DFT results

splitting of surface-bound Mo(OH)Cl into surface-bound Mo(OH) and one chlorine adatom on the (001) face of beta-Mo2N terminated by molybdenum and nitrogen
functional: r2SCAN+rVV10//rev-vdW-DF2
remark: this method puts whole depositions too far uphill
reaction energy (each species adsorbed separately): 0.52 eV

the reaction Ta((CH3)3CN)(NH2)* → Ta((CH3)3CNH)(NH)* on N-terminated ε-TaN(10-11)
functional: RPBE//rev-vdW-DF2
remark: this method puts whole depositions too far uphill
reaction energy (each species adsorbed separately): 0.16 eV

the reaction ScCl3* + AlH2* → AlH2Cl* + ScCl2* on Al/Sc-terminated Al3Sc(111)
functional: r2SCAN+rVV10//rev-vdW-DF2
remark: this method puts whole depositions too far uphill
reaction energy (each species adsorbed separately): 0.95 eV

conversion of adsorbed CH2C and adsorbed oxygen into adsorbed CHC and adsorbed OH on Rh(211)
functional: optB88-vdW//rev-vdW-DF2
remark: not checked against measurements
reaction energy (each species adsorbed separately): -0.59 eV

cyclo[CH(SiI)CHCHCHCH](a) → Cp(a) + SiI(a) step on a NiSi(111) slab with mixed Ni–Si termination
functional: rev-vdW-DF2
remark: not checked against measurements
reaction energy (each species adsorbed separately): -0.85 eV

amorphous HfO2 with 6.7 OH/nm², reaction O-H* + Hf(MeCp)2Me2 → O-Hf(MeCp)Me2* + MeCpH (Hf(MeCp)2Me2 = dimethylbis(methylcyclopentadienyl)hafnium) at a full inhibitor layer of butanethiol (bound by BuSH + OH* → C4H9S* + H2O; 3.3 per nm²), surface cell area 1.19 nm²
functional: rev-vdW-DF2//r2SCAN+rVV10
remark: not checked against measurements; a surface atom is drawn up, over an unknown barrier; one patch of a glass that a learned potential made
reaction energy (from the separated reactants to the adsorbed products): 1.83 eV

clean Si(001)-(2×1), reaction P (adatom) + Si (top layer) → P (top layer) + Si (adatom) (an adatom's exchange into the top layer), 2.36 nm² supercell
functional: r2SCAN+rVV10
remark: not checked against measurements; a bare dimer is flat rather than buckled in some state; the path was followed in a higher electronic state
reaction energy: 0.44 eV

bare amorphous InGaZnO4, reaction SiH2Cl2 → SiH2Cl* + Cl* (dissociative adsorption), 1.16 nm² cell
functional: r2SCAN+rVV10
remark: not checked against measurements; one patch of a glass that a learned potential made
reaction energy (from the separated reactants to the product): -2.64 eV
reaction energy (from the separated reactants to the product, at the best site found): -2.94 eV

Cu2O(100) surface bearing 5.6 bridging OH groups per nm², representing the native oxide of copper, reaction OH* + BuSH → SBu* + H2O (BuSH = butanethiol), surface cell area 1.43 nm²
functional: HSE06-D3(BJ)//r2SCAN+rVV10
remark: not checked against measurements; the gaseous product is hardly bound there
reaction energy (from the separated reactants to the adsorbed products): -0.81 eV

the reaction NH3* → NH2* + H* on Ir(111)
functional: optB88-vdW//rev-vdW-DF2
remark: not checked against measurements
reaction energy (each species adsorbed separately): 0.33 eV

reaction cyclo[C(CH3)CH2CH2CHCH]* → MeCpH* + H* on Ru(0001), MeCpH: 1-methylcyclopentadiene
functional: r2SCAN+rVV10//rev-vdW-DF2
remark: not checked against measurements
reaction energy (each species adsorbed separately): -0.51 eV

SiIN(CH3)2* → SiN(CH3)2* + I* on the Si-terminated tetragonal MoSi2(112) surface
functional: RPBE//rev-vdW-DF2
remark: not checked against measurements
reaction energy (each species adsorbed separately): -0.21 eV

sp²-bonded a-BN, reaction B-N + NH3 → B-NH2 + H-N of one molecule with one B-N bond, one representative bond, d(B–N) = 1.5 Å, forming ∠B–N–B = 114° and 115°, attacked B bound to 3 N, leaving N to 3 B
functional: r2SCAN on r2SCAN+rVV10 geometries
remark: the same calculation in r2SCAN+rVV10 missed its lab check on reaction energies; the glass is a bond-switching model; other bonds change too
reaction energy (from the free gas and the empty glass, negative if favourable): -0.41 eV

methylated a-SiO2 representing SiOCH, with surface densities of 2.8 nm⁻² for Si-CH3 and 1.4 nm⁻² for OH, reaction O-H* + GeH4 → O-GeH3* + H2, surface cell area 1.45 nm²
functional: rev-vdW-DF2//r2SCAN+rVV10
remark: not checked against measurements; one patch of a glass that a learned potential made; the slab may have a lower form
reaction energy (from the separated reactants to the adsorbed products): -0.35 eV
reaction energy (from the separated reactants to the separated products): -0.28 eV
desorption energy of the gaseous product: 0.07 eV

Mo(111): SiH2OC(CH3)(CHC(CH3)(O))* -> SiHOC(CH3)(CHC(CH3)(O))* + H*
functional: RPBE//rev-vdW-DF2
remark: not checked against measurements
reaction energy (each species adsorbed separately): -0.24 eV

the reaction WBr5* → WBr4* + Br* on W(110)
functional: r2SCAN+rVV10//rev-vdW-DF2
remark: this method puts whole depositions too far uphill
reaction energy (each species adsorbed separately): -1.24 eV

reaction cyclo[CCCHCHCH]* → CHCHCHCC* on Al-terminated RuAl(100) precovered with 5.6 Cl per nm², supercell area of 1.07 nm²
functional: r2SCAN+rVV10//rev-vdW-DF2
remark: not checked against measurements; the layer rearranges into a higher form than its reference, and a lower one may exist; the surface itself rearranges; the search may have missed a lower arrangement of the layer
reaction energy (each species adsorbed separately): 0.72 eV

N(CH3)2 ligand loss from Al(N(CH3)2)(Me-amd)* to give Al(Me-amd)* and N(CH3)2* on the Al/Ni termination of NiAl(110), Me-amd: N,N'-dimethylacetamidinate
functional: r2SCAN+rVV10//rev-vdW-DF2
remark: this method puts whole depositions too far uphill
reaction energy (each species adsorbed separately): 0.91 eV

reaction Al(C2H5)3* + TiCpCl3* → Al(C2H5)3Cl* + TiCpCl2* on Al-terminated γ-TiAl(110)
functional: r2SCAN+rVV10//rev-vdW-DF2
remark: this method puts whole depositions too far uphill; the energy of spin polarization is rev-vdW-DF2's; the slab's lower magnetic state isn't used
reaction energy (each species adsorbed separately): -0.78 eV

hydrogen abstraction from H2O* by acac*, yielding OH* and Hacac*, on Co(0001), Hacac: acetylacetone (enol), acac: acetylacetonate
functional: rev-vdW-DF2
remark: not checked against measurements
reaction energy (each species adsorbed separately): 0.01 eV

the reaction SiHBr* → SiH* + Br* on Si-terminated C49-TiSi2(021) (axes a < c < b)
functional: optB88-vdW//rev-vdW-DF2
remark: not checked against measurements
reaction energy (each species adsorbed separately): -0.62 eV

Al(N(CH3)2)Cl2* decomposition to Al(N(CH3)2)Cl* + Cl* over the Al/Co-terminated (110) surface of CoAl
functional: RPBE//rev-vdW-DF2
remark: this method puts whole depositions too far uphill
reaction energy (each species adsorbed separately): -0.28 eV

AlN(0001) with 3 NH2 + 1 NH3 per four top-layer Al atoms, one on each, etch step *Al + *NH2 + HCl(g) → *Al-Cl + NH3(g) (HCl turning NH2 into NH3), cell area 1.00 nm²
functional: r2SCAN+rVV10
remark: not checked against measurements; the polar slab has an unscreened field
reaction energy (from the separated reactants to the separated products, at the best site found): -1.08 eV
reaction energy (from the separated reactants to the adsorbed products, before desorption): -1.03 eV

amorphous Si3N4 with 4.3 NH2 and 4.3 NH per nm², reaction N-H* + MoCl5 → N-MoCl4* + HCl at a full inhibitor layer of acetic acid (bound by AcOH + NH2* → C2H3O2* + NH3; 4.3 per nm²), 1.16 nm² cell
functional: optB88-vdW//r2SCAN+rVV10
remark: not checked against measurements; its edge-sharing tetrahedra may be unusually reactive; one patch of a glass that a learned potential made; the slab has a lower form
reaction energy (from the separated reactants to the separated products): -0.30 eV

the reaction CHOH* → CH* + OH* on Al-terminated Al3Ta(110)
functional: r2SCAN+rVV10//rev-vdW-DF2
remark: not checked against measurements
reaction energy (each species adsorbed separately): -1.85 eV

the reaction TiCl2* → TiCl* + Cl* on Si-terminated TiSi(210) (axes b < c < a)
functional: RPBE//rev-vdW-DF2
remark: this method puts whole depositions too far uphill
reaction energy (each species adsorbed separately): 1.02 eV

H-passivated Ge(001)-(2×1), reaction H(g) + H* → H2(g) (abstraction by a radical) at a surface Ge atom, 2.56 nm² supercell
functional: HSE06-D3(BJ)//r2SCAN+rVV10 with a ωB97M-V cluster correction
remark: not checked against measurements
reaction energy (from the separated reactants to the separated products): -1.45 eV
reaction energy (from the separated reactants to the adsorbed products, before desorption): -1.48 eV
desorption energy of the gaseous product: 0.03 eV

a-SiCN:H (39 at.% H, Si36N22C28H54), reaction Si-CH3 + H2 → Si-H + CH4 of one molecule with one Si-CH3 bond, single typical site: bond length 1.87 Å, Si under attack with 2 N and 2 C neighbors, departing C with 3 H and 1 Si neighbors and angles to the bond of 107°, 111° and 115°
functional: PBE0-D3(BJ) on r2SCAN+rVV10 geometries
remark: the same calculation in r2SCAN+rVV10 missed its lab check on reaction energies; the glass is a bond-switching model
reaction energy (from the free gas and the empty glass, with the by-product removed to the gas, negative if favourable): -0.20 eV

the reaction Al(CH3CH(CH2)CH3)3Cl* + Ir(CO)3* → Al(CH3CH(CH2)CH3)2Cl* + Ir(CH3CH(CH2)CH3)(CO)3* on Al/Ir-terminated IrAl(110)
functional: optB88-vdW//rev-vdW-DF2
remark: this method puts whole depositions too far uphill; a bond is so stretched that an adsorbate may be little more than its pieces; an adsorbate has partly split
reaction energy (each species adsorbed separately): -1.08 eV

2×1-reconstructed Si(100) with both atoms of each dimer terminated by one H apiece, reaction Si-H* + GeCl4 → Si-GeCl3* + HCl, surface cell area 1.18 nm²
functional: r2SCAN+rVV10
remark: not checked against measurements; other bonds change too
reaction energy (from the separated reactants to the adsorbed products): -0.41 eV
reaction energy (from the separated reactants to the separated products): -0.24 eV
desorption energy of the gaseous product: 0.17 eV

amorphous WO3 with 4.1 OH per nm² (a model of tungsten's native oxide), reaction pyridine → C5H4N* + H* (by C-H scission), 1.46 nm² cell
functional: ωB97M-V//r2SCAN+rVV10
remark: not checked against measurements; one patch of a glass that a learned potential made
reaction energy (from the separated reactants to the adsorbed products): 0.37 eV

the reaction SiH3Cl* → SiH3* + Cl* on Si-terminated CoSi2(111) precovered with 16.1 Si per nm², 1.12 nm² cell
functional: rev-vdW-DF2
remark: not checked against measurements
reaction energy (each species adsorbed separately): -0.95 eV